formula & symmetry & functional & enthalpy of formation [eV/atom] \\
\hline
TaS (tantalum monosulfide) & P$\bar{6}$m2 & r2SCAN+rVV10 & -0.85 \\
BaCu & P6$_{3}$/mmc & optB86b-vdW & -0.09 \\
CaPb15Te16 & Im-3m & HSEsol & -0.53 \\
FeAlTiO$_{5}$ & C2/m & r2SCAN+U & -2.80 \\
Ba$_{4}$InI$_{3}$ & P2/c & r2SCAN+rVV10 & -1.35 \\
WMoB & Fmmm & r2SCAN & -0.30 \\
Ca$_{2}$CdAs$_{2}$ & Cmc2$_{1}$ & optB86b-vdW & -0.99 \\
Ca$_{3}$V$_{4}$O$_{13}$ & C2/c & r2SCAN & -2.89 \\
Cu2ZnSiS4 & Pc & HSE06 & -0.70 \\
CaTi$_{3}$Bi$_{4}$ & Fmmm & r2SCAN & -0.47 \\
VRuP$_{2}$ & P2$_{1}$/m & r2SCAN & -0.72 \\
Ba$_{4}$BiInO$_{8}$ & Cmmm & r2SCAN & -2.37 \\